## trigonal ordered NbS<sub>1.5</sub>Se<sub>0.5</sub> (space group P-3m1), P-3m1 chemical order, 20% hetero-pairs
PBE+D3(BJ) results
energy relative to the P3m1 order with 20% unlike pairs: 0.464 meV/atom